{"compound": "BiS4Sb", "space_group": "P-1, #2", "method": "HSE06+D3", "remark": "doubtful: the cells may differ in a second way, such as a distortion that only some of them made, so their differences needn't come from the stated change", "energy relative to the Cm order [meV/atom]": 5.367}
{"compound": "AlAs2B5N4", "space_group": "R3, #146", "method": "GFN1-xTB (tight binding)", "hole mass (harmonic mean over directions) [m_e]": 0.650, "shear modulus (Hill average) [GPa]": 111.6, "Young's modulus (Hill average) [GPa]": 274.7, "elastic constant C11 [GPa]": 461.3, "elastic constant C12 [GPa]": 112.2}
{"compound": "FePb2C6N6", "space_group": "P-3", "method": "HISS", "calculated band gap [eV]": 5.32}
{"compound": "AlAsO4", "space_group": "C2221, #20", "method": "HSE06 hybrid DFT", "calculated band gap [eV]": 6.20}
{"compound": "intermetallic Ru2TiNiAl4", "space_group": "P4mm, #99", "method": "HSEsol", "calculated band gap [eV]": 0.00}
{"compound": "intermetallic Co6PtNi", "space_group": "C2/m, #12", "method": "PET-OMat-S (machine-learned potential)", "bulk modulus [GPa]": 164}
{"compound": "Zr2Si", "space_group": "I4/mcm", "system": "+2.4% uniaxial strain along [110], other dimensions held", "method": "DFT-LDA", "density of states within about 0.2 eV of the Fermi level [states/eV per atom]": 0.536}
{"compound": "BaCuBiS3", "space_group": "P21/m", "system": "+1.5% uniaxial strain along [010]", "method": "r2SCAN meta-GGA", "longest distance from S to its first shell of neighbours [Å]": 3.211, "mean transverse strain [%]": -0.433}
{"compound": "intermetallic Rh5Co", "space_group": "P4/mmm, #123", "system": "-1% uniaxial strain along [001]", "method": "DFT (PBEsol)", "volume [Å³/atom]": 13.0}
{"compound": "UReB3 (uranium rhenium boride)", "space_group": "P63/mmc, #194", "system": "+2.4% uniaxial strain along [11-20]", "method": "MACE-MPA-0 (machine-learned potential)", "remark": "without LO-TO splitting", "highest zone-center phonon [cm-1]": 843}
{"compound": "intermetallic CaNiGa6", "space_group": "P4/mmm, #123", "method": "HSE06 hybrid DFT", "elastic constant C33 [GPa]": 139.2, "elastic constant C44 [GPa]": 28.57, "Poisson's ratio (Hill average)": 0.295, "longitudinal speed of sound in a polycrystal [km/s]": 4.504, "transverse speed of sound in a polycrystal [km/s]": 2.430, "elastic Debye temperature [K]": 308.8}
{"compound": "V2NiAl2B2", "space_group": "Cmmm", "method": "SevenNet-l3i5 (machine-learned potential)", "formation energy [eV/atom]": -0.67}